cubic indium monophosphide [#216], Au(In) center, charge +1, spin 3/2, about Td symmetry, nucleus: In with 4 P at 2.56 to 2.57 Å, 8.33 Å from the atom with the most spin, mean of 12 alike / DD-PBE0 on HSE06 geometries (remark: the ground state is unsure; the isotropic part lacks core polarization) / isotropic hyperfine coupling constant a_iso for ¹¹⁵In -1.33 MHz / ¹¹⁵In anisotropic HF coupling A_aniso (A∥ = A_iso + 2A_aniso) 0.68 MHz
cubic diindium trioxide, (Al(In)–Al(In)) defect complex, charge +1, spin 1/2, on the In site with 6 O at a mean 2.18 Å and the In site with 6 O at a mean 2.19 Å, about C1 symmetry, nucleus: In with 6 O at 2.13 to 2.25 Å, 3.88 Å from the atom with the most spin / PBEsol on HSE06 geometries (remark: the isotropic part lacks core polarization) / isotropic hyperfine coupling constant a_iso for ¹¹⁵In -50.0 MHz / ¹¹⁵In anisotropic HF coupling A_aniso (A∥ = A_iso + 2A_aniso) 2.25 MHz
InGaZnO4 [P2/m], Ir on Ga's site, Ga and Zn ordered in rows, charge 0, spin 1, about Cs symmetry, nucleus: In with 6 O at 2.15 to 2.23 Å, 3.65 Å from the atom with the most spin, mean of 2 alike / HSE06 (remark: the isotropic part lacks core polarization) / isotropic hyperfine coupling constant a_iso for ¹¹⁵In 2.67 MHz / ¹¹⁵In anisotropic HF coupling A_aniso (A∥ = A_iso + 2A_aniso) 0.48 MHz